Relaxed structures from a DFT study of randomly placed Cu atoms on Mo sites in Mo (Im-3m); 12.0 per 100 lattice sites

They can include metastable forms, forms that only their symmetry keeps from distorting, and reference structures, such as a clean host or a free molecule. Many lattices were held, and may come from another functional. Learned potentials proposed many of the starting structures, and made any amorphous part.

A periodic cell (24 Cu and 176 Mo atoms), relaxed in PBEsol with the lattice free:
200
Lattice="-3.075 -6.1883 -12.4343 3.0825 -12.3597 6.2071 -13.9085 -1.5427 4.6786" pbc="T T T"
Mo -4.619 -7.719 -10.94
Mo -6.158 -9.274 -9.316
Mo -3.066 -9.281 -9.33
Mo -6.171 -6.173 -9.329
Mo -3.094 -6.168 -9.285
Mo -4.617 -10.869 -7.763
Mo -7.686 -10.827 -7.753
Mo -1.55 -10.822 -7.804
Mo -13.919 -7.755 -7.76
Mo -10.844 -7.751 -7.773
Mo -7.694 -7.721 -7.782
Mo -4.559 -7.747 -7.785
Mo -4.621 -4.631 -7.76
Cu -1.461 -13.907 -7.748
Mo -9.32 -12.377 -6.27
Cu -9.274 -9.302 -6.25
Mo -6.259 -15.466 -6.203
Mo -3.079 -15.436 -6.221
Mo -6.195 -12.354 -6.224
Mo -3.062 -12.382 -6.224
Mo -12.288 -9.349 -6.191
Mo -6.22 -9.273 -6.206
Mo -3.091 -9.285 -6.202
Mo -9.281 -6.255 -6.214
Mo -12.418 -6.222 -6.222
Mo -6.161 -6.187 -6.215
Cu -12.371 -12.364 -6.147
Mo -15.434 -9.216 -6.145
Mo -3.049 -6.15 -6.138
Mo -7.779 -16.999 -4.668
Mo -4.641 -16.996 -4.667
Mo -1.475 -16.989 -4.665
Mo -7.744 -13.912 -4.66
Mo -4.641 -13.906 -4.719
Mo -1.546 -13.91 -4.737
Mo -4.614 -10.821 -4.651
Mo -1.531 -10.849 -4.699
Mo -1.464 -7.798 -4.702
Mo -10.824 -7.746 -4.653
Mo -4.616 -7.729 -4.683
Mo -7.697 -4.651 -4.67
Mo -4.62 -4.628 -4.661
Mo -1.528 -4.636 -4.675
Mo -13.878 -13.933 -4.61
Mo -10.766 -13.919 -4.647
Mo -13.901 -10.796 -4.636
Mo -10.788 -10.839 -4.624
Mo -7.712 -10.841 -4.64
Mo -13.864 -7.739 -4.605
Mo -7.715 -7.728 -4.637
Mo -9.346 -18.514 -3.163
Mo -12.352 -12.408 -3.199
Mo -6.212 -18.573 -3.132
Mo -12.312 -15.568 -3.137
Mo -6.253 -15.466 -3.095
Mo -3.109 -15.453 -3.129
Mo -0.018 -15.376 -3.099
Mo -9.265 -12.425 -3.112
Mo -6.154 -12.372 -3.107
Cu 0.025 -12.39 -3.127
Mo -3.029 -12.345 -3.101
Mo -12.383 -9.314 -3.059
Mo -9.272 -9.271 -3.138
Mo -6.166 -9.265 -3.093
Mo -3.058 -9.205 -3.111
Mo -15.457 -6.206 -3.145
Mo -12.351 -6.193 -3.102
Mo -6.112 -6.157 -3.084
Cu -3.049 -6.229 -3.112
Mo -9.245 -6.134 -3.089
Mo -3.109 -3.15 -3.102
Mo -6.224 -3.041 -3.1
Cu -9.286 -15.449 -3.024
Cu -15.408 -9.244 -3.025
Mo -7.738 -17.041 -1.551
Mo -4.646 -17.001 -1.561
Cu -13.877 -13.952 -1.603
Mo -4.626 -13.909 -1.579
Mo -1.535 -13.89 -1.557
Mo -13.898 -10.943 -1.558
Mo -1.518 -10.809 -1.568
Cu -13.919 -7.752 -1.566
Mo -10.844 -7.73 -1.574
Mo -1.499 -4.593 -1.552
Mo -13.89 -20.055 -1.528
Mo -13.887 -16.988 -1.534
Mo -10.834 -17.044 -1.533
Mo -10.903 -13.912 -1.538
Mo -7.72 -13.898 -1.528
Mo -10.826 -10.828 -1.546
Mo -7.724 -10.812 -1.54
Mo -4.61 -10.81 -1.547
Mo -7.735 -7.714 -1.533
Mo -4.612 -7.725 -1.537
Mo -1.429 -7.732 -1.541
Mo -13.901 -4.677 -1.53
Mo -10.827 -4.658 -1.532
Mo -7.705 -4.648 -1.535
Mo -4.616 -4.63 -1.542
Cu -1.54 -1.524 -1.55
Cu -12.441 -9.248 -0.075
Mo -12.357 -15.536 -0.005
Mo -9.278 -15.459 -0.05
Mo -6.18 -15.472 0.043
Mo -3.089 -15.443 -0.007
Mo 0.009 -15.382 0.001
Mo -9.287 -12.362 0.006
Mo -6.161 -12.354 0.017
Mo -12.359 -12.341 -0.025
Mo -3.042 -12.336 0.047
Cu 0.02 -12.349 0.026
Mo -9.32 -9.271 -0.015
Mo -6.186 -9.263 0.024
Mo 0.056 -9.345 0.04
Mo -3.056 -9.204 -0.01
Mo -12.37 -6.245 0.018
Cu -3.063 -6.194 0.018
Mo -0.044 -6.201 0.031
Mo -6.179 -3.084 0.014
Mo -3.079 -3.146 0.017
Mo 0.032 -3.103 0.013
Mo -9.278 -3.041 -0.049
Cu -12.361 -18.555 0.054
Mo -9.263 -6.163 0.056
Mo -6.123 -6.184 0.061
Mo -7.734 -17.011 1.53
Mo -10.899 -13.908 1.548
Mo -7.758 -13.889 1.546
Mo -4.647 -13.897 1.524
Mo -1.546 -10.778 1.542
Mo -10.885 -7.755 1.516
Mo -13.97 -7.748 1.543
Mo -10.859 -4.627 1.547
Mo -4.633 -4.595 1.55
Mo -10.809 -16.996 1.577
Mo -1.542 -13.921 1.558
Mo 1.545 -13.915 1.621
Mo -13.878 -10.9 1.575
Mo -10.81 -10.796 1.589
Mo -7.734 -10.795 1.569
Mo -4.64 -10.813 1.562
Mo -4.617 -7.761 1.569
Mo -7.734 -7.723 1.563
Mo -1.503 -7.729 1.628
Mo -13.896 -4.66 1.574
Mo -7.728 -4.638 1.554
Mo -1.509 -4.608 1.576
Mo -7.749 -1.551 1.589
Mo -4.646 -1.534 1.557
Cu -9.376 -6.195 3.044
Mo -3.137 -6.166 3.037
Mo -12.333 -15.451 3.137
Mo -9.234 -15.437 3.088
Cu -6.192 -15.449 3.114
Cu -3.088 -12.351 3.144
Mo -12.346 -12.325 3.087
Mo -9.281 -12.331 3.104
Mo -0.083 -12.341 3.067
Mo -3.104 -9.336 3.092
Mo 0.02 -9.27 3.14
Mo -9.319 -9.177 3.089
Mo -12.305 -6.225 3.123
Cu -6.134 -6.178 3.089
Mo 0.003 -6.182 3.132
Mo -9.303 -3.139 3.096
Mo -12.435 -3.049 3.121
Mo -6.145 -12.387 3.16
Cu -12.349 -9.281 3.186
Mo -6.202 -9.215 3.18
Mo -6.188 -3.158 3.173
Mo -7.802 -10.776 4.631
Cu -1.61 -7.729 4.647
Mo -7.789 -7.646 4.601
Mo -7.795 -4.683 4.613
Mo -10.88 -13.875 4.667
Mo -7.794 -13.899 4.65
Mo -4.589 -13.941 4.698
Mo -1.474 -13.901 4.677
Cu -10.813 -10.771 4.673
Mo -4.669 -10.793 4.664
Mo 1.619 -10.795 4.66
Mo -1.518 -10.739 4.671
Mo -10.831 -7.732 4.721
Mo -4.553 -7.7 4.666
Mo -10.812 -4.621 4.674
Cu -6.197 -9.199 6.116
Mo -9.29 -15.452 6.199
Cu -6.21 -12.402 6.174
Mo -3.155 -12.356 6.167
Mo -0.028 -12.346 6.211
Mo -12.364 -9.243 6.249
Mo -9.209 -9.167 6.209
Mo -12.279 -6.16 6.232
Mo -9.194 -12.351 6.254
Mo -12.32 -12.33 6.264
Mo -10.857 -13.902 7.734
Mo -10.792 -10.78 7.7
Mo -7.696 -10.746 7.694
Mo -7.742 -13.941 7.778
Cu -9.26 -12.334 9.258

A periodic cell (24 Cu and 176 Mo atoms), relaxed in PBEsol with the lattice free:
200
Lattice="0.0001 -6.1949 -12.3943 -12.4006 -6.1895 3.0961 -6.1887 12.3603 -6.1824" pbc="T T T"
Cu -7.75 4.595 -17.021
Mo -15.481 0.037 -15.499
Mo -6.143 3.04 -15.47
Mo -12.448 3.094 -15.507
Mo -9.312 3.058 -15.43
Mo -6.204 6.177 -15.424
Mo -13.941 -1.554 -13.951
Mo -10.835 -1.587 -13.979
Mo -7.739 4.605 -14.027
Mo -7.742 -1.572 -13.896
Mo -4.636 -1.556 -13.906
Mo -17.109 -1.55 -13.94
Mo -17.041 1.52 -13.926
Mo -13.933 1.535 -13.918
Mo -10.848 1.528 -13.947
Mo -7.733 1.504 -13.928
Mo -4.65 1.528 -13.921
Mo -4.648 4.628 -13.929
Mo -10.857 4.683 -13.94
Mo -15.478 -6.165 -12.385
Cu -6.196 -6.216 -12.359
Mo -6.178 -3.175 -12.372
Cu -15.491 -3.099 -12.392
Mo -12.441 -3.113 -12.388
Mo -3.073 -3.111 -12.372
Mo -15.489 -0.072 -12.39
Mo -12.392 -0.013 -12.382
Mo -9.293 0.021 -12.392
Mo -6.186 -0.039 -12.361
Mo -3.091 -0.029 -12.392
Mo -15.483 3.085 -12.432
Mo -12.349 3.09 -12.393
Cu -9.287 3.107 -12.389
Mo -6.253 3.118 -12.374
Mo -9.216 6.089 -12.371
Cu -6.221 6.166 -12.399
Mo -6.184 9.202 -12.375
Mo -9.3 -3.118 -12.319
Mo -10.83 -7.739 -10.906
Mo -10.843 -4.661 -10.852
Mo -10.845 -1.559 -10.863
Mo -13.937 -7.754 -10.823
Mo -4.61 -7.787 -10.843
Mo -7.751 -7.742 -10.844
Mo -13.938 -4.667 -10.777
Mo -1.542 -4.678 -10.841
Mo -7.739 -4.616 -10.795
Mo -4.596 -4.639 -10.779
Mo -7.72 -1.599 -10.778
Mo -4.632 -1.555 -10.792
Mo -13.931 -1.539 -10.776
Mo -1.552 -1.534 -10.797
Mo -17.055 1.538 -10.841
Mo -10.857 1.523 -10.832
Mo -7.719 1.498 -10.827
Mo -4.598 1.522 -10.835
Mo -13.951 1.551 -10.833
Mo -10.861 4.637 -10.786
Mo -7.725 4.612 -10.808
Mo -4.585 4.597 -10.821
Mo -13.961 4.657 -10.763
Mo -7.762 7.717 -10.827
Mo -6.21 -6.166 -9.36
Mo -15.522 -3.11 -9.356
Mo -9.285 3.057 -9.358
Mo -12.342 -9.282 -9.298
Cu -9.291 -9.259 -9.274
Mo -12.386 -6.216 -9.306
Mo -9.304 -6.189 -9.299
Mo -3.105 -6.187 -9.31
Mo -12.34 -3.094 -9.306
Cu -9.352 -3.102 -9.259
Mo -3.176 -3.063 -9.262
Mo -9.318 -0.083 -9.277
Mo -15.56 0.015 -9.301
Mo -12.401 0.031 -9.277
Mo -3.146 -0.029 -9.281
Mo -6.185 3.041 -9.265
Mo -15.506 3.096 -9.299
Mo -12.391 3.121 -9.3
Mo -3.099 3.066 -9.29
Mo -9.277 6.181 -9.255
Mo -6.186 6.162 -9.323
Mo -12.393 6.276 -9.311
Mo -6.217 9.268 -9.283
Cu -6.064 -3.096 -9.154
Mo -6.237 -0.071 -9.241
Mo -7.714 -4.633 -7.754
Mo -1.634 -4.566 -7.756
Cu -13.964 -1.539 -7.759
Cu -13.971 4.649 -7.758
Cu -10.82 4.638 -7.763
Mo -10.86 -7.728 -7.738
Mo -7.74 -7.709 -7.714
Cu -13.96 -4.661 -7.743
Mo -10.922 -4.656 -7.748
Cu -4.633 -4.694 -7.73
Mo -7.779 -1.582 -7.718
Cu -1.515 -1.555 -7.725
Mo -10.914 -1.521 -7.717
Cu -4.715 -1.509 -7.674
Mo -17.044 1.544 -7.728
Mo -7.746 1.491 -7.731
Mo -4.66 1.49 -7.738
Mo -13.947 1.562 -7.741
Mo -10.836 1.604 -7.731
Mo -7.78 4.578 -7.744
Mo -4.664 4.609 -7.731
Mo -16.971 4.654 -7.736
Mo -10.857 7.689 -7.743
Mo -7.757 7.692 -7.743
Mo -4.645 7.717 -7.726
Mo -12.413 -9.299 -6.208
Mo -12.382 -6.197 -6.197
Mo -9.291 -6.176 -6.207
Mo -6.209 -6.186 -6.22
Mo -12.417 -3.1 -6.204
Mo -9.319 -3.092 -6.243
Mo -6.222 -3.129 -6.203
Mo -3.128 -3.082 -6.186
Cu -6.243 -0.099 -6.156
Mo -15.488 0.004 -6.181
Mo -12.361 0.025 -6.181
Mo -9.254 0.001 -6.173
Mo -3.14 0 -6.195
Mo -15.506 3.115 -6.156
Mo -12.386 3.1 -6.195
Mo -9.286 3.105 -6.198
Mo -3.08 3.072 -6.197
Cu -9.37 6.089 -6.191
Mo -6.254 6.142 -6.2
Mo -12.338 6.204 -6.208
Mo -15.479 6.269 -6.186
Mo -9.323 9.184 -6.185
Mo -6.195 9.244 -6.188
Mo -6.186 3.011 -6.132
Mo -13.954 -4.706 -4.695
Mo -4.657 -4.653 -4.744
Mo -10.86 -4.618 -4.679
Mo -7.759 -4.563 -4.693
Mo -13.938 -1.57 -4.7
Mo -4.626 -1.576 -4.707
Mo -1.538 -1.548 -4.686
Mo -7.76 1.485 -4.652
Mo -4.628 1.506 -4.653
Mo -4.627 4.626 -4.652
Mo -13.893 4.651 -4.701
Mo -10.885 7.681 -4.658
Mo -10.897 -7.731 -4.644
Cu -7.718 -1.626 -4.593
Mo -10.791 -1.516 -4.612
Mo -13.941 1.546 -4.644
Mo -10.823 1.608 -4.625
Mo -17.029 4.631 -4.641
Cu -10.818 4.624 -4.629
Mo -7.781 4.616 -4.645
Mo -13.929 7.744 -4.649
Mo -7.767 7.741 -4.621
Mo -4.659 7.706 -4.636
Mo -12.399 -6.183 -3.09
Mo -9.313 -6.09 -3.12
Mo -12.366 -3.113 -3.126
Cu -9.292 -3.078 -3.131
Cu -6.167 -3.085 -3.13
Mo -3.18 -3.104 -3.112
Mo -15.496 -0.012 -3.095
Mo -12.358 -0.02 -3.121
Mo -9.25 0.009 -3.093
Mo -3.094 -0.016 -3.106
Mo -12.373 3.079 -3.088
Mo -9.204 3.074 -3.052
Cu -6.201 3.094 -3.113
Mo -3.12 3.099 -3.092
Mo -6.187 6.091 -3.085
Mo -12.388 6.19 -3.097
Mo -9.285 6.184 -3.124
Mo -6.172 -0.006 -3.036
Mo -15.485 3.096 -3.035
Mo -7.735 -4.686 -1.562
Mo -13.945 -4.647 -1.561
Mo -10.859 -4.593 -1.582
Mo -13.886 -1.558 -1.561
Cu -10.749 -1.638 -1.579
Mo -7.798 -1.562 -1.628
Mo -4.647 -1.549 -1.569
Mo -1.561 -1.558 -1.519
Mo -13.93 1.528 -1.533
Mo -10.83 1.492 -1.53
Mo -7.733 1.538 -1.514
Mo -4.622 1.54 -1.539
Mo -1.536 1.537 -1.544
Mo -6.26 -3.013 -0.077
Mo -12.39 -6.183 -0.006
Mo -12.37 -3.111 -0.004
Cu -9.294 -3.081 -0.03
Mo -12.357 -0.026 -0.016
Mo -9.199 -0.049 -0.015
Mo -3.16 -0.014 0.004
Mo -0.012 0.001 -0.006
Mo -10.841 -4.625 1.555

A periodic cell (24 Cu and 176 Mo atoms), relaxed in PBEsol with the lattice free:
200
Lattice="-0.005 12.3765 6.177 -0.0033 6.2051 -12.3875 -15.4889 0.0066 -0.0008" pbc="T T T"
Cu -12.414 6.247 -12.324
Cu -13.926 7.746 -10.844
Mo -1.514 7.744 -10.837
Mo -10.792 7.78 -10.753
Cu -7.641 7.847 -10.829
Mo -4.672 7.756 -10.831
Mo -15.478 6.199 -9.301
Mo -12.383 6.17 -9.342
Mo -9.273 6.22 -9.297
Mo -6.186 6.241 -9.3
Mo -3.104 6.198 -9.299
Mo -12.386 9.341 -9.296
Mo -3.121 9.279 -9.312
Mo -0.015 9.311 -9.278
Mo -9.249 9.402 -9.298
Cu -9.282 12.42 -9.264
Cu -6.19 9.309 -9.232
Mo -12.337 12.412 -9.216
Mo -13.923 4.659 -7.755
Mo -7.746 4.66 -7.755
Mo -4.65 4.656 -7.767
Mo -1.566 4.654 -7.76
Mo -13.88 7.758 -7.802
Cu -10.852 7.77 -7.757
Mo -7.813 7.757 -7.767
Cu -4.654 10.838 -7.782
Mo -1.622 10.899 -7.752
Cu -7.758 13.931 -7.789
Mo -4.72 13.883 -7.81
Cu -1.607 13.986 -7.765
Mo -10.841 4.663 -7.739
Mo -4.654 7.772 -7.721
Mo -1.534 7.755 -7.705
Mo -10.84 10.82 -7.704
Mo -13.962 10.861 -7.735
Mo -7.725 10.892 -7.693
Mo -13.963 13.956 -7.701
Mo -10.835 14.001 -7.695
Mo -9.34 12.374 -6.256
Cu -3.133 15.445 -6.307
Mo -0.072 15.518 -6.267
Mo -12.474 3.123 -6.184
Mo -9.291 3.112 -6.177
Mo -0.011 6.135 -6.208
Mo -12.411 6.207 -6.205
Mo -9.289 6.193 -6.186
Mo -6.189 6.211 -6.207
Mo -3.119 6.177 -6.177
Mo -9.283 9.314 -6.188
Mo -6.198 9.292 -6.226
Mo -3.114 9.288 -6.21
Mo -0.007 9.284 -6.201
Mo -12.417 9.366 -6.183
Mo -15.468 12.386 -6.226
Mo -6.237 12.375 -6.224
Mo -3.111 12.437 -6.186
Mo -12.395 15.505 -6.214
Mo -9.292 15.524 -6.217
Mo -6.177 15.489 -6.2
Mo -3.098 18.555 -6.213
Cu -12.399 12.488 -6.138
Mo -4.645 4.593 -4.656
Mo -7.738 7.749 -4.654
Mo -14.003 7.767 -4.666
Mo -10.864 7.767 -4.707
Mo -4.653 10.848 -4.721
Mo -1.559 10.804 -4.663
Cu -10.831 13.92 -4.69
Mo -4.668 13.938 -4.676
Mo -1.504 13.925 -4.706
Cu -13.981 13.977 -4.696
Mo -7.813 13.963 -4.719
Mo -13.977 17.003 -4.654
Mo -4.66 17.039 -4.718
Mo -1.568 17.025 -4.703
Mo -7.743 17.093 -4.674
Mo -10.834 4.647 -4.642
Mo -13.933 4.662 -4.626
Mo -7.723 4.656 -4.643
Mo -1.558 4.688 -4.648
Mo -4.613 7.744 -4.629
Cu -1.609 7.703 -4.614
Mo -13.956 10.899 -4.633
Mo -10.851 10.888 -4.635
Mo -7.753 10.857 -4.645
Mo -10.847 17.002 -4.643
Mo -0.014 3.074 -3.155
Mo -12.392 12.398 -3.167
Mo -3.123 15.481 -3.191
Mo -12.39 3.102 -3.09
Mo -9.281 3.104 -3.088
Mo -3.097 3.134 -3.094
Mo -12.399 6.205 -3.092
Mo -9.282 6.205 -3.084
Mo -6.158 6.178 -3.129
Cu -3.12 6.223 -3.094
Mo -0.025 6.176 -3.093
Mo -12.399 9.302 -3.098
Mo -9.297 9.297 -3.101
Mo -6.19 9.305 -3.134
Mo -3.088 9.344 -3.079
Mo -0.009 9.284 -3.076
Mo -9.295 12.388 -3.118
Mo -6.209 12.396 -3.111
Mo -3.112 12.4 -3.119
Mo -0.024 12.385 -3.123
Mo -12.381 15.48 -3.138
Mo -9.32 15.488 -3.112
Mo -6.225 15.497 -3.124
Mo -0.027 15.491 -3.063
Mo -6.197 3.071 -3.019
Mo -4.601 1.519 -1.576
Mo -1.549 1.531 -1.555
Mo -7.749 4.641 -1.551
Mo -4.643 4.666 -1.555
Cu -4.595 7.717 -1.605
Mo -1.524 7.731 -1.593
Mo -10.832 7.764 -1.556
Mo -7.751 10.833 -1.55
Mo -4.661 10.827 -1.59
Mo -1.564 10.832 -1.57
Mo -13.945 10.85 -1.556
Mo -13.889 13.932 -1.632
Mo -7.804 13.926 -1.582
Mo -1.564 13.923 -1.6
Mo -7.739 1.516 -1.502
Mo -13.951 1.559 -1.514
Mo -10.831 1.571 -1.525
Mo -13.94 4.645 -1.532
Mo -10.831 4.653 -1.54
Mo -1.553 4.651 -1.548
Mo -13.945 7.743 -1.549
Mo -7.684 7.737 -1.538
Mo -10.855 10.901 -1.547
Cu -10.853 13.948 -1.521
Mo -4.672 13.932 -1.536
Cu -3.155 9.224 -0.066
Mo -9.323 0.02 0.006
Mo -6.188 0.034 -0.025
Mo -12.357 3.054 0.001
Mo -9.239 3.13 0.018
Cu -6.176 3.087 -0.031
Mo -3.159 3.085 -0.016
Mo -0.011 3.09 -0.019
Mo -6.169 6.136 -0.025
Mo -12.377 6.179 0.027
Mo -3.078 6.218 -0.046
Mo -0.002 6.196 -0.001
Mo -12.416 9.299 -0.003
Mo -9.285 9.285 -0.011
Mo -6.139 9.272 -0.016
Mo -0.05 9.305 0.043
Mo -3.117 12.324 -0.029
Mo -12.417 12.377 0.011
Mo -9.291 12.38 0.021
Mo -6.216 12.374 0.006
Mo -0.022 12.431 -0.02
Mo -6.209 15.473 -0.018
Mo -3.054 15.46 -0.048
Cu -0.009 15.466 -0.013
Mo -9.282 6.196 0.069
Mo -7.716 4.613 1.548
Mo -1.554 4.633 1.546
Mo -4.659 7.726 1.499
Mo -1.558 7.694 1.533
Mo -13.946 10.834 1.548
Mo -7.717 10.819 1.542
Mo -4.638 10.845 1.547
Mo -1.562 10.828 1.522
Mo -13.953 13.921 1.541
Mo -10.835 13.927 1.501
Mo -7.705 13.941 1.546
Mo -1.618 13.924 1.531
Mo -13.942 4.604 1.559
Mo -10.837 4.649 1.573
Mo -4.641 4.642 1.584
Mo -13.946 7.709 1.57
Mo -7.727 7.733 1.574
Mo -10.844 7.758 1.57
Mo -10.844 10.842 1.554
Cu -4.685 13.903 1.563
Mo -6.234 6.145 3.035
Mo -3.109 6.189 3.044
Mo -6.187 9.279 3.045
Mo -3.093 9.283 2.969
Mo -15.468 6.234 3.103
Cu -0.046 9.241 3.138
Mo -12.462 9.306 3.101
Mo -9.31 9.271 3.088
Mo -0.009 12.327 3.08
Mo -12.375 12.387 3.149
Mo -9.231 12.373 3.102
Cu -6.146 12.36 3.1
Mo -3.089 12.37 3.081
Mo -10.837 10.846 4.646
Mo -7.698 10.762 4.641
Cu -4.65 10.804 4.625
Mo -1.633 10.842 4.595
Mo -13.97 10.835 4.67
Mo -15.474 12.378 6.159
